Computed values

At the r2SCAN on HSE06 geometries level, the complex formed by a Ti-for-Hf substitution and a F-for-O substitution in HfSiO₄ (I4₁/amd) (charge -1, spin 1, about Cs symmetry, nucleus: O with 1 Si at 1.61 Å, 1 Hf at 2.13 Å and 1 Ti at 2.26 Å, 2.26 Å from the atom with the most spin) (remark: in a test radical the isotropic part was over 25% off the all-electron value) shows a ¹⁷O Fermi contact term of 1.72 MHz and a uniaxial hyperfine constant b of the oxygen-17 nucleus (A∥ = a + 2b) of 0.18 MHz.
At the DD-PBE0 on HSE06 geometries level, the complex formed by interstitial H and an Y-for-Zr substitution in monoclinic ZrO₂ (P2₁/c) (charge +1, spin 1/2, about C1 symmetry, nucleus: O with 3 Zr at 2.06 to 2.14 Å, 4.96 Å from the atom with the most spin) (remark: a lower, rearranged state exists) shows a ¹⁷O Fermi contact term of -3.19 MHz, a uniaxial hyperfine constant b of the oxygen-17 nucleus (A∥ = a + 2b) of -4.03 MHz, a ¹⁷O quadrupole coupling constant of 0.70 MHz and a spin-up minus spin-down electron count in the atom's Voronoi cell of 0.023 electrons.
At the r2SCAN on HSE06 geometries level, the complex formed by a Zn-for-In substitution and a Ti-for-In substitution in bixbyite In₂O₃ (Ia3̄) (charge +1, spin 1/2, on the In site with 6 O at a mean 2.19 Å and the In site with 6 O at a mean 2.19 Å, about C1 symmetry, nucleus: O with 4 In at 2.15 to 2.29 Å, 2.66 Å from the atom with the most spin) (remark: a lower, rearranged state exists; in a test radical the isotropic part was over 25% off the all-electron value) shows a ¹⁷O Fermi contact term of -18.5 MHz and a uniaxial hyperfine constant b of the oxygen-17 nucleus (A∥ = a + 2b) of -20.8 MHz.
At the HSE06 level, the complex formed by a P-for-Si substitution and a Ga-for-Si substitution in quartz (SiO₂) (P3₂21) (charge +1, spin 1/2, about C1 symmetry, nucleus: O with 1 Si at 1.60 Å and 1 Ga at 1.75 Å, 2.92 Å from the atom with the most spin) (remark: HSE06, which gave the structure, may spread the hole too far) shows a ¹⁷O Fermi contact term of -1.27 MHz, a uniaxial hyperfine constant b of the oxygen-17 nucleus (A∥ = a + 2b) of -11.1 MHz, a ¹⁷O quadrupole coupling constant of -5.71 MHz, a η of 0.59, a spin-up minus spin-down electron count in the atom's Voronoi cell of 0.062 electrons and a site-projected net spin of s character (PAW sphere) of 0.001 electrons.